Simulation summary

formula	space group	system	method	remark	result
monoclinic HfO2(-111) hydroxylated to 2.3 bridged and 2.3 terminal OH groups/nm²	-	C atom (in C4H10Ga; bonded to 3 H and C; 2.0 Å above the adsorbate-free surface's top heavy atom) of the adsorbed product of the step O-H* + GaEt3 → O-GaEt2* + C2H6, θ = 0.76 nm⁻²	HSE06 ΔSCF on r²SCAN+rVV10 geometries	not checked against measurements; the product may have lower forms	C 1s XPS chemical shift vs. C bonded to 3 H and one C in gaseous TEGa -0.78 eV
a-InGaZnO4 cooled at a rate of 3 × 10¹² K/s	-	O atom (bonded to 1 In and 2 Ga at 1.86 to 2.16 Å), quenched structure 6, no defects	r²SCAN	such values missed their lab check; a learned potential made the glass	¹⁷O C_Q 5.62 MHz; quadrupole asymmetry parameter η 0.19
amorphous SiO_x network with stoichiometry x = 1.5 (represented by Si44O66)	-	reaction Si-O + H2 → Si-H + H-O of one molecule with one Si-O bond, at a typical Si–O–Si linkage of 156°, breaking bond 1.6 Å, target Si bonded to 4 O, leaving O to 2 Si	PBE0-D3(BJ) on r²SCAN+rVV10 geometries	the glass is a bond-switching model; the attacked bond doesn't fully break	calculated Γ-point electronic gap of the cell in the reaction's final state 4.55 eV
clean (110) surface of molybdenum	-	Cl atom (bonded to 3 Mo of the surface; one of 3 alike) of reacted SiMeCl3 (split into CH3Si (on Mo) and 3 × Cl (on Mo)), θ = 0.89 nm⁻²	r²SCAN+rVV10	other products may be lower	closest Cl–Mo contact distance to the surface 2.54 Å; maximum Cl–Mo bond distance to the substrate 2.55 Å; z − z(top heavy atom of the adsorbate-free surface) 1.9 Å
ordered Mg0.75Cd0.25Te	No. 215	Ni-for-Cd substitution (NiCd), atomically ordered alloy	HSE	this method missed its lab check on levels	full width at half maximum of the emission band at 300 K for hole capture at charge -1 0.25 eV
a-In–Ga–Zn–O with cation ratio In:Ga:Zn = 2:1:3	-	In atom (with a share of the trapped electrons; neighbours O at 2.08, 2.19, 2.25 and 2.64 Å; nearest metal Ga at 2.58 Å; 3.75 Å from the defect) at interstitial H (charge -1; as a hydroxyl; nearest metals Zn at 2.4 Å, Ga at 2.5 Å, Ga at 2.5 Å, Ga at 2.6 Å and Zn at 3.3 Å)	HSE06 ΔSCF on r²SCAN geometries	not checked against measurements; a learned potential made the glass; metals trap two of the electrons, and in HSE06 such forms are almost never as stable as charge +1; includes a lasting rearrangement of the glass; without the cell's charged background, about 0.2 eV higher per unit of positive charge	In 3d BE shift vs. mean In BE of the defect-free film -0.36 eV
V_O near the SiO2/Si(111) interface	-	site in the amorphous SiO2 film, 4.5 Å off interface 1, CN = 2 (Si)	HSE	one site in one model; shallow levels aren't counted	equilibrium charge state for any Fermi level position in the Si gap 0.00 e
Ni(CH2CHCH2)2* → Ni(CH2CHCH2)(CH2CHCH)* + H* on the Ni-terminated (100) surface of δ-Ni2Si (b < a < c setting) with 2.9 CH2CHCH2/nm² preadsorbed	-	lateral cell area: 1.05 nm²	harmonic transition-state theory on rev-vdW-DF2	this method missed its lab check on clean surfaces' barriers; the layer rearranges into a higher form than its reference, and a lower one may exist; may be too fast, as any rise to the separated fragments isn't counted	decadic logarithm of the forward rate coefficient in s⁻¹ at 200 °C 4.6; decadic logarithm of the forward rate coefficient in s⁻¹ at 300 °C 5.9; decadic logarithm of the forward rate coefficient in s⁻¹ at 400 °C 6.8; base-10 logarithm of the reaction probability per incident gas molecule at 300 °C, if not blocked by the layer -5.0
(101)-oriented alpha-cristobalite SiO2 with 4.9 Q3 Si-OH surface sites per nm²	-	band of the Si-O stretch of OH bonded to Si and Zn (one mode per cell) at the reacting site before the step Zn-O-H* + HfCl4 → Zn-O-HfCl3* + HCl (earlier: ZnMe2 binds at O-H and loses Me as CH4, then H2O replaces the grafted group's Me with OH, releasing CH4), A_cell = 1.6 nm²	r²SCAN+rVV10	such values missed their lab check in r2SCAN+rVV10	harm. freq. 864 cm-1; harmonic wavenumber with deuterium substituted for hydrogen 860 cm-1
an NbOI2-type monolayer of NbOFCl (Cl and F on alternate bridges, with the metals paired across Cl)	-	in a form with no polar shift, on its own relaxed lattice	r²SCAN	not checked against measurements	ΔE relative to the polar phase 18.55 meV per 8-atom cell
amorphous Ga-Zn mixed oxide with a molar Ga-to-Zn ratio of 5:1	-	Ga atom (bonded to 4 O; 3.24 Å from the defect) at an O vacancy (charge 0; the missing O was bonded to 1 Ga and 2 Zn; nearest metals Ga at 1.5 Å, Zn at 1.6 Å, Zn at 2.5 Å, Ga at 3.2 Å and Ga at 3.5 Å)	r²SCAN	not checked against measurements; a learned potential made the glass; with the core hole its sign may differ	initial-state Ga 1s binding energy relative to the average for gallium in the defect-free film 0.03 eV; initial-state Ga 1s core-level binding energy shift relative to the same atom in the defect-free structure -0.01 eV
amorphous In-Ga mixed oxide with a molar In-to-Ga ratio of 1:2	-	O atom (bonded to 1 In and 3 Ga; 3.41 Å from the defect) at interstitial H (charge +1; as a hydroxyl; nearest metals Ga at 2.2 Å, Ga at 2.4 Å, Ga at 2.7 Å, Ga at 2.7 Å and Ga at 2.8 Å)	HSE06 on r²SCAN geometries	such values missed their lab check; a learned potential made the glass; includes a lasting rearrangement of the glass	¹⁷O C_Q 3.06 MHz
B1 magnesium monoxide	-	N–N defect pair (NO–NO), charge +2, D2h symmetry, local vibrational mode: the 2nd highest of 2	r²SCAN	-	greater of the fractional contributions to the mode kinetic energy from the 2 Mg neighbours 2.01 Å away from the N of the defect 0.21; fractional contribution to the mode's kinetic energy from the defect's other nitrogen atom 0.21; kinetic energy fraction of the mode localized on the smaller contributor of the 2 Mg neighbors at 2.01 Å from the defect N 0.21; fractional contribution of one of the defect's two nitrogen atoms to the kinetic energy of the mode 0.20; angle of the mode eigenvector to a ⟨110⟩ axis at the second of the defect's two nitrogen atoms 0 deg
the aqueous conversion of [RuO2(C2H3O2)(OH)(H2O)] (trigonal bipyramidal, triplet, ligand bound by 1 carboxyl O) to [RuO2(C2H3O2)(OH)(H2O)] (trigonal bipyramidal, singlet, ligand bound by 1 carboxyl O)	-	ligand, in any protonation state: acetate	ωB97M-V/SMD//B3LYP-D4 with no outer waters	not checked against measurements	ΔG°(25 °C) -6.6 kJ/mol
Sb in place of one Sc atom in the top plane of the Sc-terminated ScSi(010) surface	-	axes c < a < b, Sb relaxes off the site	rev-vdW-DF2	this method missed its lab check on pure metals; metastable, as the impurity lies lower away from the site	E_form(Sb_Sc) with respect to SbH3(g) − 3/2 H2(g) and solid Sc 0.50 eV; seg. energy (ref. like site at depth 4.8 Å, negative favors this site) -1.28 eV
Mg on the Co site at the CSL interface between Si-terminated CoSi2(111) and β-Si3N4(0001)	-	one impurity atom per 0.49 nm², near-coincidence match of 4:1 surface cells, in-plane rotation 0°, misfit accommodated by straining Si3N4 -1.2% and -1.2%	GGA-PBEsol	the same calculation in r2SCAN missed its lab check; an idealized interface, with no sites tried inside the Si3N4; depends on the coverage, as the cell is narrow; the fracture surfaces are metastable	change in ideal work of separation per segregant atom, Rice-Wang thermodynamic model, segregant on the CoSi2 fracture surface (negative if embrittling) -0.41 eV